First-principles data

| Compound | Space group | System | Method | K_0 [GPa] | experimental value |
|---|---|---|---|---|---|
| In5Ga2Sb7 | R3m | - | MACE-MPA-0 (machine-learned potential) | 43 | - |
| Ga2AlAs2Bi | P3m1 | - | DFT (PBEsol) | 57 | - |
| aluminum oxide | P63/mmc | - | hybrid DFT (HSE06) | 236 | Al2O3 (phase not stated): bulk modulus 253 GPa |
| BeAg2SiS4 | C2 | C2 atomic arrangement | PET-OMAD-S (machine-learned potential) | 63 | - |
| Sr2AuP | R3m | - | N12 | 32 | - |
| InPb2 | I4/mmm | - | hybrid DFT (HSE06) | 42 | - |
| PbSnS3 | Pm-3m | external pressure of 12 GPa | vdW-DF-cx | 110 | - |
| TiAg4Cu5 | P3m1 | - | EAM (force field) | 111 | - |